Computed values

Formula & Space group & Case & Method & Remark & Result \\
\hline
Fr2Na3I5 & No. 12 & - & PBEsol & - & transverse speed of sound in a polycrystal 1.137 km/s; elastic Debye temperature 108.0 K \\
(100)-oriented Au2AgIn surface & No. 119 & 10.2 Å film & r2SCAN & - & mean distance to the nearest neighbour 2.870 Å; distance between the film's outermost nuclei 8.648 Å; shortest distance between two atoms 2.811 Å \\
Zr2NbCN2 & P-3m1 & - & HSE06 & - & density of states within about 0.2 eV of the Fermi level 0.263 states/eV per atom \\
CoGaGe & F-43m & (110) surface, 7.9 Å film & HSE06 & - & density of states within about 0.2 eV of the Fermi level 0.452 states/eV per atom \\
Sb2Se3S & No. 8 & - & r2SCAN+D4 & doubtful: it includes the strain energy of another functional's geometry & energy of mixing from SbSe2 and SbS2 in the C2/m structure -2.366 meV/atom \\
(010)-oriented MoInO4 surface & No. 65 & 13.6 Å film & vdW-DF-C09 & - & work function 4.65 eV \\
BeGePAs & No. 9 & substitutional silicon impurity at the phosphorus site (Si(P)), 1 in 8 & r2SCAN+D3(BJ) & - & substitution energy 1.82 eV \\
WPt3 & Pmmn & (100) surface, 9.1 Å film & r2SCAN & - & mean distance to the nearest neighbour 2.666 Å; distance between the film's outermost nuclei 6.892 Å; shortest distance between two atoms 2.608 Å \\
Au & Im-3m & Sn substituting for Au, 1 in 54 & PET-OMAD-S (machine-learned potential) & - & substitution energy -0.25 eV \\
Ca2IrNi4Sb3 & No. 21 & - & rev-vdW-DF2 & - & density of states within about 0.4 eV of the Fermi level 0.848 states/eV per atom \\
(11-20)-oriented InAuSb2 surface & No. 156 & 6.4 Å film & r2SCAN & - & ionization energy 4.79 eV \\
Sc7NiBr12 & No. 148 & neutral nickel-on-scandium antisite defect (Ni(Sc)) (next to 6 Br), 40-atom cell & r2SCAN & - & mean outward shift of the defect site's first shell of neighbours -0.099 Å; largest shift of a host atom 0.100 Å \\
(11-20)-oriented AgAlS2 surface & No. 166 & 12.3 Å film & HSE06 & - & electron affinity 3.76 eV \\
(110)-oriented Zr5In3 surface & No. 69 & 12.7 Å film & HSE12 & - & work function 4.15 eV \\
HfTi2Ga2 & P4/mbm & (100) surface, 7.2 Å film & SG4 & doubtful: it includes the strain energy of another functional's geometry & surface energy 2.31 J/m² \\
(110)-oriented Hf3ZrC4 surface & No. 123 & 4.6 Å film & r2SCAN & - & surface energy 1.90 J/m² \\
Pt5Al & C2/m & - & MEAM (force field) & - & volume 14.8 Å³ per atom \\
Ta3Nb2TiC6 & No. 2 & neutral titanium-on-tantalum antisite defect (Ti(Ta)) (site 2 of 2), 24-atom cell, from the pure elements & OFR2 & doubtful: it includes the strain energy of another functional's geometry & formation energy -0.76 eV \\
FePt2Ni & - & (100) film, about 9 Å thick, with Ru for the outermost Fe & PBEsol & - & magnetic moment 0.86 μB per atom \\
FeRhPdZn & F-43m & (110) surface, 4.2 Å film & HISS & - & work function 4.57 eV \\
NbCrS5 & P21/m & sheet, 2 layers & r2SCAN & - & density of states within about 0.2 eV of the Fermi level 0.277 states/eV per atom; spin polarisation near the Fermi level 57.38 %; largest spin moment on one atom 2.682 μB \\
ZrMnZn4 & No. 216 & neutral manganese-site vacancy (V(Mn)), 24-atom cell, from the pure elements & r2SCAN+rVV10 & doubtful: it includes the strain energy of another functional's geometry & formation energy 1.67 eV \\
TiRhP & P-62m & - & r2SCAN & - & density of states within about 0.2 eV of the Fermi level 0.480 states/eV per atom \\
CoC4N2H4Cl2 & - & substitutional arsenic impurity at the carbon site (As(C)) in a sheet, 1 in 8 & r2SCAN+rVV10 & - & net spin moment of the cell 5 μB; largest spin moment on one atom 2.450 μB \\